Calculated properties

r2SCAN run on KNi2TeS [I4mm] (remark: the magnetic order is undecided) finished: magnetization M = 0.35 Bohr magnetons per atom
r2SCAN run on LaMn2B6 [Immm] finished: magnetization M = 0.00 Bohr magnetons per atom
r2SCAN run on PdPtCuGa [P4/nmm] finished: magnetization M = 0.00 Bohr magnetons per atom
r2SCAN run on Sr3Au8Sn3 [C2/m] finished: magnetization M = 0.00 Bohr magnetons per atom
r2SCAN+rVV10 run on Na2ZnSiS4 [Pc] finished: magnetization M = 0.00 Bohr magnetons per atom
r2SCAN run on Mg2Pd3Zn2Pb [P63/mmc] finished: magnetization M = 0.00 Bohr magnetons per atom
r2SCAN+rVV10 run on BaPt2O4 [C2/m] finished: magnetization M = 0.00 Bohr magnetons per atom
r2SCAN+rVV10 run on K2Cd3Te4 [Ibam] finished: magnetization M = 0.00 Bohr magnetons per atom
r2SCAN run on Ti2TaVC4 [I4/mmm] finished: magnetization M = 0.00 Bohr magnetons per atom
r2SCAN run on Li8MnO6 [R-3] finished: magnetization M = 0.00 Bohr magnetons per atom
r2SCAN+U run on BaMn3O4 [P63mc] finished: magnetization M = 0.00 Bohr magnetons per atom
r2SCAN+rVV10 run on RbY2SbS5 [P3] finished: magnetization M = 0.00 Bohr magnetons per atom
r2SCAN run on Ba2ZnH6 [Fm-3m] finished: magnetization M = 0.00 Bohr magnetons per atom
r2SCAN run on K4Fe2O3 [Ama2] finished: magnetization M = 0.00 Bohr magnetons per atom
HSE06 run on Na2YCuSe3 [P63/mmc] finished: magnetization M = 0.00 Bohr magnetons per atom
r2SCAN run on La5Mg4Al [P4/m] finished: magnetization M = 0.00 Bohr magnetons per atom
r2SCAN run on SrIrGa [Imma] finished: magnetization M = 0.00 Bohr magnetons per atom
PBE run on CsMgP [P63/mmc] finished: magnetization M = 0.00 Bohr magnetons per atom
r2SCANh run on pyrite-type MgO2 finished: magnetization M = 0.00 Bohr magnetons per atom
r2SCAN run on Li5Mn6N6 [C2/m] finished: magnetization M = 0.00 Bohr magnetons per atom
rev-vdW-DF2 run on Ta3I4Cl3 [Pa-3] finished: magnetization M = 0.00 Bohr magnetons per atom
HSE06 run on Na6Ba10W5O28 [I-4] finished: magnetization M = 0.00 Bohr magnetons per atom
r2SCAN+U run on Fe4Ta2O9 [C2] finished: magnetization M = 0.00 Bohr magnetons per atom
r2SCAN+rVV10 run on Na2CdGe2S6 [Fdd2] finished: magnetization M = 0.00 Bohr magnetons per atom
r2SCAN+U run on KInCr2F6 [I422] finished: magnetization M = 0.00 Bohr magnetons per atom
r2SCAN+U run on SrCaMn2O6 [Pmc21] finished: magnetization M = 0.00 Bohr magnetons per atom
r2SCAN run on Li2BaBeAs2 [C2/m] finished: magnetization M = 0.00 Bohr magnetons per atom
r2SCAN run on half-Heusler TiRuSb [F-43m] finished: magnetization M = 0.28 Bohr magnetons per atom
r2SCAN+U+rVV10 run on LiMnO2 [Pmmn] finished: magnetization M = 0.00 Bohr magnetons per atom
r2SCAN+rVV10 run on BeSnF6 [Fm-3m] finished: magnetization M = 0.00 Bohr magnetons per atom
r2SCAN run on Cs3IrO2 [P42/mnm] (remark: the magnetic order is undecided) finished: magnetization M = 0.33 Bohr magnetons per atom
r2SCAN run on Li4Ni2Pt3Ge [R-3m] finished: magnetization M = 0.00 Bohr magnetons per atom